compound	space group	functional	computed smallest valence-to-conduction band gap at the same k-point [eV]	G_VRH [GPa]	Hill Young's modulus EH [GPa]	single-crystal elastic constant C11 [GPa]	single-crystal elastic constant C12 [GPa]	single-crystal elastic constant C13 [GPa]
CsLi2I3	P-4m2	HSE06	5.035	6.50	16.79	23.92	6.06	10.51